At the transition-state theory on HSE06-D3(BJ)//r²SCAN+rVV10 level, H2 adsorbed on amorphous SiO2 with 4.1 OH per nm², carrying the product of O-H* + Ru(EtCp)(dmpd) → O-Ru(EtCp)* + Hdmpd (1.45 nm² cell) (remark: not checked against measurements; one patch of a glass that a learned potential made; the precursor's own reaction is doubtful; the slab has a lower form) shows an Arrhenius desorption activation energy of the intact molecule at 250 °C of 0.30 eV, a 150 °C rate constant for desorption as the intact molecule, as log10(k/s⁻¹) of 11.7, a 250 °C rate constant for desorption as the intact molecule, as log10(k/s⁻¹) of 12.4, a 350 °C rate constant for desorption as the intact molecule, as log10(k/s⁻¹) of 12.8 and a 450 °C rate constant for desorption as the intact molecule, as log10(k/s⁻¹) of 13.2.